[PET-OMAD-S (machine-learned potential)] Sc3AgAu2Al3 [P31c] (remark: doubtful): mixing enthalpy with respect to P-62c ScAuAl and P-62c ScAgAl = 5.324 meV per atom